Simulation summary

With r2SCAN meta-GGA, we obtain for Sc₃AlO₆ in R-3 a calculated Kane energy of the transition across the least direct gap of 0.00 eV. Calculations on AsTeSe₂ in P1 (gap: HSE06, wavelength: 589, thickness: 500) with r2SCAN meta-GGA yield a calculated Kane energy of the transition across the least direct gap of 0.08 eV. With r2SCAN meta-GGA, we obtain for Cd₄BeTe₅ in I-4 a calculated Kane energy of the transition across the least direct gap of 12.49 eV. With r2SCAN meta-GGA, we obtain for GeSi₃ in I-42d a calculated Kane energy of the transition across the least direct gap of 0.00 eV. Calculations on CdZnSb2 in P212121 with r2SCAN meta-GGA yield a calculated Kane energy of the transition across the least direct gap of 2.19 eV. Calculations on Cu₂ZnSiS₄ in Pmn2₁ with r2SCAN+rVV10 yield a calculated Kane energy of the transition across the least direct gap of 0.71 eV. With r2SCAN meta-GGA, we obtain for Zn8Te7S in F-43m a calculated Kane energy of the transition across the least direct gap of 3.29 eV. With r2SCAN meta-GGA, we obtain for Tl2CdGeTe4 in I-42m a calculated Kane energy of the transition across the least direct gap of 0.00 eV.